Simulation summary

crystal	symmetry	system	theory	result	experiment
CdF2	#136	-	GGA-PBEsol	volumetric mass density 5.430 g/cm3; mean NN distance 2.222 Å; lattice parameter a 5.118 Å; length of lattice vector c 3.512 Å; average nearest-neighbor distance at the 6-coordinate Cd site 2.237 Å	CdF2 (Fm-3m): density 6.3 g/cm³ (298 K)
GaAlSb2	#166	-	GGA-PBEsol	volumetric mass density 6.106 g/cm3; mean NN distance 2.839 Å; lattice parameter a 3.999 Å; length of lattice vector c 20.04 Å; average nearest-neighbor distance at the 6-coordinate Sb site 2.850 Å	-
BN	F-43m	-2% biaxial strain in the (001) plane	GGA-PBEsol	volumetric mass density 3.624 g/cm3; mean NN distance 1.546 Å; smallest first-neighbour distance of boron 1.546 Å; longest center-to-vertex distance in the B coordination polyhedron 1.546 Å; lattice strain perpendicular to the (001) planes 0.911 %	unstrained BN (cubic (β), F-43m): density 3480 kg/m³
fluorite-type SnO2	Fm-3m	-	GGA-PBEsol	volumetric mass density 7.613 g/cm3; mean NN distance 2.202 Å; lattice parameter a 5.085 Å; d_min(Sn–any atom) 2.202 Å	SnO2 (phase not stated): density 6950 kg/m³ (tetragonal)
TaSiB2	#166	-	GGA-PBEsol	volumetric mass density 8.716 g/cm3; mean NN distance 2.205 Å; lattice parameter a 3.224 Å; length of lattice vector c 14.64 Å; average nearest-neighbor distance at the 6-coordinate B site 2.227 Å	-
antifluorite K2S	-	-	GGA-PBEsol	volumetric mass density 1.875 g/cm3; mean NN distance 3.165 Å; lattice parameter a 7.309 Å; average nearest-neighbor distance at the 4-coordinate K site 3.165 Å	density 1.805 g/cm³ (C1 (antifluorite)), a = 7.39 Å (fluorite, X-ray diffraction)
In2NP	#156	-	GGA-PBEsol	volumetric mass density 5.662 g/cm3; mean NN distance 2.266 Å; lattice parameter a 3.818 Å; length of lattice vector c 6.378 Å; first-shell ⟨d⟩ at the In site 2.250 Å	-
Ag4Br3Cl	Pm-3m	-	GGA-PBEsol	volumetric mass density 6.607 g/cm3; mean NN distance 2.811 Å; lattice parameter a 5.621 Å; mean interatomic distance between chlorine and its 6 nearest neighbouring atoms 2.811 Å; mean interatomic distance between bromine and its 6 nearest neighbouring atoms 2.811 Å	-
PbTiS3	#99	-	r²SCAN	volumetric mass density 4.765 g/cm3; mean NN distance 2.405 Å; lattice parameter a 4.665 Å; length of lattice vector c 5.625 Å; first-shell ⟨d⟩ at the S site 2.380 Å	PbTiS3 (tetragonal): density 5.74 g/cm³ (calculated from X-ray cell)
Mo3Ag	P4/mmm	-	GGA-PBEsol	volumetric mass density 10.47 g/cm3; mean NN distance 2.628 Å; lattice parameter a 2.628 Å; length of lattice vector c 9.084 Å; average nearest-neighbor distance at the 12-coordinate Mo site 2.832 Å	-
SrWS4	#88	-	GGA-PBEsol	volumetric mass density 4.363 g/cm3; mean NN distance 2.337 Å; lattice parameter a 6.271 Å; length of lattice vector c 15.47 Å; first-shell ⟨d⟩ at the S site 2.195 Å	-
rock-salt CaS	#225	under uniaxial strain of +1% in the [001] direction	GGA-PBEsol	volumetric mass density 2.664 g/cm3; mean NN distance 2.812 Å; smallest first-neighbour distance of calcium 2.812 Å; longest center-to-vertex distance in the Ca coordination polyhedron 2.844 Å; mean transverse strain ε_trans -0.141 %	unstrained CaS (oldhamite, Fm-3m): density 2.58 g/cm³ (298 K)